DFT results

Task: estimate the DFT-PBE result for Cd2WMoO8 (space group P2) (+2.4% uniaxial strain along [001]) (remark: doubtful: the k-points may have missed a band edge, or a crossing of bands).
Answer: electron band mass 1.58 mₑ

Task: estimate the DFT-PBEsol result for Cs2PbSnCl6 (cesium lead tin chloride) (space group P4/mmm) (+1.8% shear strain between [110] and [001]).
Answer: electron band mass 0.21 mₑ

Q: What does DFT (LDA) give for ScAlO3 (scandium aluminum oxide) (space group Pm-3m)?
A: The electron band mass is 0.57 mₑ.

Q: What does DFT-PBEsol give for BaPbSn2O6 (barium lead tin oxide) (space group Pmm2)?
A: The electron band mass is 0.24 mₑ.

Q: What does vdW-DF-cx give for LaYTa2O8 (lanthanum yttrium tantalum oxide) (space group P2)?
A: The electron band mass is 1.76 mₑ.

Task: estimate the SCAN result for SrPbZrTiO6 (space group Pmm2) (+3% uniaxial strain along [001]) (remark: doubtful).
Answer: electron band mass 0.94 mₑ

Task: estimate the DFT-PBE result for YIn2AlO6 (yttrium indium aluminum oxide) (space group R3) (on the lattice of ScIn2AlO6).
Answer: electron band mass 0.33 mₑ

Q: What does DFT-PBE give for Al2SnO5 (space group Cmcm)?
A: The electron band mass is 0.38 mₑ.